- SbNS [No. 14]: rVV10 formation enthalpy -0.1 eV per atom
- CoPt<sub>2</sub>Sn [No. 123]: MVS (remark: not the ground state) DOS within ~0.2 eV of E<sub>F</sub> 0.989 states/eV per atom, mean Fermi speed 2.275 10⁵ m/s, spin polarization near the Fermi level -70.43 %, max. atomic spin moment m<sub>s</sub> 1.873 μ_B
- ScNi<sub>4</sub>In [No. 65]: DFT (PBEsol) volume per atom 14 Å3/atom
- Co3TlAl2 [P4/mmm], on the lattice of Co3GeAl2: hybrid DFT (HSE06) (remark: without LO-TO splitting) highest Γ-point phonon frequency 485 cm-1
- NbRu<sub>3</sub> [No. 194]: SevenNet-l3i5 (machine-learned potential) wavenumber of the lowest-lying optical phonon at the Brillouin zone centre (negative if imaginary) 50.66 cm-1
- In<sub>4</sub>Al<sub>2</sub>P<sub>3</sub>Sb<sub>3</sub> [No. 156], uniaxial [11-20] strain of -0.8%: sX-LDA calculated band gap 0.0 eV
- cubic CaSiO3 perovskite [Pm-3m], +2% uniaxial strain along [001]: rigid-ion Morse (force field) (remark: without LO-TO splitting) highest Γ-point phonon frequency 826 cm-1
- AuLiCu<sub>2</sub> [No. 123]: HISS bulk modulus B<sub>0</sub> 93 GPa